DFT results

* Be2Tl3NaCl8 [P-3m1]: r2SCAN+rVV10 hole effective mass in the ab plane 4.1 m_e, c-axis hole effective mass 0.65 m_e
* PtP2O7 [P-1]: r²SCAN effective mass of holes at 7° to the a-axis 1.6 m_e, effective hole mass 8° away from the [011] direction 2.4 m_e, effective hole mass 13° away from the [01−1] direction 5.1 m_e
* Cu2VO5H [P2_12_12_1]: r²SCAN a-axis hole effective mass 9.9 m_e, effective hole mass parallel to b 44 m_e
* RhTeCl [C2/m]: r2SCAN+rVV10 effective mass of holes at 12° to the a-axis 0.68 m_e, effective hole mass parallel to b 2.9 m_e, effective mass of holes at 12° to the ab-plane normal 4.0 m_e
* LiNbO2F2 [P21/c]: r²SCAN effective hole mass parallel to b 4.2 m_e, hole eff. mass (2° from c) 4.7 m_e, hole effective mass mh* at 2° from the (100) normal 27 m_e
* WKSbO6 [Ima2]: r²SCAN a-axis hole effective mass 2.7 m_e, effective hole mass parallel to b 2.7 m_e, c-axis hole effective mass 5.4 m_e
* Pb2CdUO8 [Cmmm]: r²SCAN effective hole mass parallel to b 1.1 m_e, c-axis hole effective mass 1.6 m_e, a-axis hole effective mass 3.6 m_e
* TcGd6O12 [R-3]: r²SCAN hole effective mass in the ab plane 30 m_e, c-axis hole effective mass 3.7 m_e
* C7H13FeNO9 [P-1]: r2SCAN+U+rVV10 effective hole mass 18° away from the [111] direction 42 m_e
* CoZnNa2F6 [P2_1/c]: r2SCAN+U effective mass of holes at 7° to the ab-plane normal 18 m_e, effective hole mass parallel to b 31 m_e, effective mass of holes at 7° to the a-axis 36 m_e
* Tc2HgPbO8 [R-3m]: r²SCAN hole effective mass in the ab plane 4.4 m_e, c-axis hole effective mass 1.5 m_e
* CrInS3 [P2_1/m]: r2SCAN+rVV10 c-axis hole effective mass 0.44 m_e, effective hole mass parallel to b 1.8 m_e, effective hole mass mh along the reciprocal axis a* 3.0 m_e